DFT results

Ca3Ru (#167) by DFT-r2SCAN → largest atomic moment 0.07 μB, magnetisation 0.03 T, size of the spin polarisation at Fermi level 25 %
Se6TaV2Zr (#26) by r²SCAN+rVV10 → largest atomic moment 2.18 μB, magnetisation 0.00 T, size of the spin polarisation at Fermi level 0.00 %, lead of parallel spins over the best other order -91 meV per magnetic atom
Zn3VO5 (P-1) by r²SCAN+U → largest atomic moment 0.79 μB, magnetisation 0.00 T, lead of parallel spins over the best other order -10 meV per magnetic atom
Ni2C (P-3m1) by DFT-r2SCAN (remark: the magnetic order is undecided) → largest atomic moment 0.87 μB, magnetisation 0.58 T, size of the spin polarisation at Fermi level 73 %, lead of parallel spins over the best other order 4 meV per magnetic atom
CrO6Rh3 (#166) by r²SCAN+U → largest atomic moment 2.47 μB, magnetisation 0.00 T, lead of parallel spins over the best other order -9 meV per magnetic atom
MgO5Ru2 (#2) by DFT-r2SCAN → largest atomic moment 1.09 μB, magnetisation 0.00 T
CoIr2NiO6 (#31) by r²SCAN+U → largest atomic moment 2.60 μB, lead of parallel spins over the best other order -78 meV per magnetic atom
Mn3P3Sc (#36) by r²SCAN+rVV10 → largest atomic moment 4.05 μB, magnetisation 0.46 T, size of the spin polarisation at Fermi level 49 %